DFT results

1. O2 V1, (100) film, around 9 Å in thickness: AM05 work function 5.61 eV
2. C3 O8 Si1 (C2): PBE (remark: doubtful: it includes the strain energy of another functional's geometry) enthalpy of mixing ΔH_mix from the P41212 end members SiO2 and CO2 32.85 meV atom⁻¹
3. Cd2HgZn3Se3Te3 (P31m): PBE0 (remark: doubtful: it includes the strain energy of another functional's geometry) enthalpy of mixing ΔH_mix from the P3m1 end members HgZnSeTe and CdZnSeTe 0.071 meV atom⁻¹
4. (0001) ilmenite-type MnNiO3 surface, film thickness 9.1 Å: PBEsol (remark: not the ground state; doubtful) work function 5.08 eV
5. Ga2NAs (P3m1): r2SCAN DOS near EF (about ±0.4 eV) 0.109 states/eV per atom
6. Br1 Cl2 Cs1 Sr1 (P4mm): PBEsol (remark: doubtful: the cell and its end members may not have kept one structure) enthalpy of mixing ΔH_mix from the Cm end members CsSrCl3 and CsSrBr3 -4.758 meV atom⁻¹
7. Ba1 O9 Sn3 Sr2 (P-3m1): MACE-MPA-0 (machine-learned potential) V/N 14.1 A^3/atom
8. (10-10) Al3 Cu2 surface (P-3m1), film thickness 3.6 Å: PBEsol (remark: doubtful: it includes the strain energy of another functional's geometry) E_surf 1.70 J m⁻²